Simulation summary

non-crystalline In–Ga–Zn oxide with [In]:[Ga]:[Zn] = 1:3:6, H atom (neighbours In at 1.72 Å (which has 4 O); nearest O at 2.47 and 2.56 Å) at an O vacancy holding two H (charge 0; as two H on metals; the missing O was bonded to 1 In, 1 Ga and 2 Zn; nearest metals Ga at 1.8 Å, Zn at 1.8 Å, Zn at 2.5 Å, In at 2.9 Å and Zn at 3.5 Å) | LAK on r2SCAN geometries (remark: such values missed their lab check, which had only other elements; a learned potential made the glass; includes a lasting rearrangement of the glass) | ²H quadrupole coupling constant C_Q: 0.065 MHz | electric field gradient asymmetry parameter: 0.05
an extra Li atom in amorphous SiO2 of low density, charge +1, Fermi level at mid-gap, mean over cells' lowest sites | HSE06 on r2SCAN geometries (remark: not checked against measurements; the glass is a bond-switching model) | solution energy relative to an isolated Li atom: -3.48 eV
formation of H2O and GeF(SiH3)2(OSiH3) from H2O2 and GeF(SiH3)3 in aqueous solution, undissociated solutes at 1 mol L⁻¹ in pure water, no explicit solvent molecules | r2SCAN-D4/SMD//B3LYP-D4 (remark: checked against only a few measurements) | ΔG at 25 °C: -429.5 kJ/mol
gas-phase ion-pair formation e⁻ + InMe(iBu) → InMe⁻ + iBu⁺ (rearranged) + e⁻ | B2GP-PLYP-D3(BJ)//ωB97X-D3(BJ) (remark: not checked against measurements) | thermochemical threshold at 0 K: 7.27 eV